DFT results

Compound & Symmetry & Method & Result \\
\hline
TlFr₂Cl₃ & R-3c, no. 167 & r2SCAN+rVV10 & magnitude of the Cl quadrupole coupling constant 6.25 MHz; highest ν_NQR(Cl) 3.18 MHz \\
CeNa₃F₇ & Cm, no. 8 & r²SCAN & ⟨q_Bader⟩(Na) 0.91 e; ⟨q_Bader⟩(Ce) 2.64 e; ⟨q_Bader⟩(F) -0.77 e \\
HfScN₂ & P6₃/mmc, no. 194 & r²SCAN & Sc 3d orbital occupancy per atom 1.6; scandium 3d band centre (filled states only, Fermi level at zero) -3.61 eV; Hf 5d orbital occupancy per atom 2.2; hafnium 5d band centre (filled states only, Fermi level at zero) -4.86 eV; N 2p orbital occupancy per atom 4.2; nitrogen 2p band centre (filled states only, Fermi level at zero) -4.85 eV \\
Mn3OF5 & P1 & r2SCAN+U & N(EF) 0.19 per eV per atom \\